Computed values

## rhombohedral antimony(III) telluride (space group R-3m, rhombohedral), Si_i defect
DD-RSH-CAM results
remark: a further charge may be stable; a lower state may be missing; this method missed its lab check
highest stable charge: 2 e
lowest stable charge: 0.00 e

## amorphous InGaZnO4 (cooled at 270 K/ps), O atom (bonded to 1 In, 1 Ga and 1 Zn; 3.73 Å from the defect) at interstitial H (charge -1; as a hydroxyl; nearest metals Zn at 2.5 Å, In at 2.5 Å, In at 2.7 Å, Zn at 2.7 Å and Zn at 2.8 Å)
r2SCAN results
remark: such values missed their lab check; a learned potential made the glass; the structure isn't a minimum in HSE06; it may ionize in a larger cell; metals trap two of the electrons, and in HSE06 such forms are almost never as stable as charge +1; includes a lasting rearrangement of the glass
quadrupole coupling C_Q of ¹⁷O: 4.74 MHz
field-gradient asymmetry η: 0.65

## β-Si3N4(0001) with 6.0 NH2/nm² and 6.0 NH/nm², band of the antisymmetric N-H stretch of hydrogen-bonded NH2 bonded to Si (one mode per cell) at the reacting site before the step N-MoF5* + N2H4 → N-MoF4(NHNH2)* + HF (earlier: MoF6 binds at N-H and loses F as HF; one surface proton had also moved), cell area 1.5 nm²
rev-vdW-DF2 results
remark: not checked against measurements
infrared intensity (per cell, field normal to the surface): 10 km/mol

## clean Ir(111), adsorbed product of the step MoO2Cl* → MoO2* + Cl* (earlier: MoO2Cl2 dissociates at its bond to Cl), surface coverage 0.98 nm⁻²
r2SCAN on r2SCAN+rVV10 geometries results
remark: the product may have lower forms
work function with the adsorbate: 5.74 eV

## F-covered AlN(0001) (3 F per 4 topmost Al), Hf atom (bonded to 4 Cl, and to 2 F of the surface) of intact adsorbed HfCl4, surface coverage 1.00 nm⁻²
r2SCAN+rVV10 results
remark: the slab has an unscreened polarization field; a bond of the surface opens
shortest bond length Hf-Cl: 2.29 Å
longest bond length Hf-Cl: 2.63 Å
bond length Hf-F (to the surface): 2.12 Å
height above the adsorbate-free surface's top heavy atom: 1.4 Å

## [FeCl(OH)(H2O)4]⁺ in aqueous solution, oct., spin mult. 6
ωB97M-V/SMD//B3LYP-D4 with 12 explicit outer waters results
total intrinsic atomic orbital charge on the outer waters: 0.44 e

## bare W(110), C atom (bonded to 2 H, C and S) of intact adsorbed HexSH, coverage 0.88 per nm²
r2SCAN on r2SCAN+rVV10 geometries results
remark: at best metastable, as a reacted form is lower
Bader charge of C (ground state): -0.11 e
Bader charge of C (with the core hole, counting its charge): -1.10 e
adsorbate's gain of Bader electrons with the core hole (which overstates the charge transfer): 0.69

## the aqueous equilibrium [MnCl3(H2O)2]⁻ ⇌ [MnCl3(OH)]²⁻ + H2O + H⁺
LC-ωPBE-D3(BJ)/SMD//B3LYP-D4 with no outer waters and a literature proton hydration energy results
remark: the same calculation in ωB97M-V/SMD missed its lab check; the method's mean absolute error on like measurements is 4.1 log units
pKa at 25 °C: 12.3